DFT results

orthorhombic Hf0.5Zr0.5O2(100) on amorphous SiO2, Zr atom (bonded to 7 O at 2.02 to 2.31 Å; 2.2 Å from the defect's centre; 6.3 Å into the orthorhombic Hf0.5Zr0.5O2 from the interface) at an O vacancy (charge +2; 5.7 Å into the orthorhombic Hf0.5Zr0.5O2 from the interface) in a stack by PBEsol ΔSCF on HSE06 geometries (remark: atoms' shifts narrowly missed their lab check; one small model of the interface; the alloy is an ordered stand-in; atoms move off their sites; the defect has rebonded away from its first site) => Zr 3d CLS vs. the same atom with the defect absent 0.34 eV, initial-state component of the Zr 3d CLS vs. the same atom in the defect-free cell 0.37 eV, contribution of final-state screening to the zirconium 3d XPS shift compared with the same atom without the defect -0.03 eV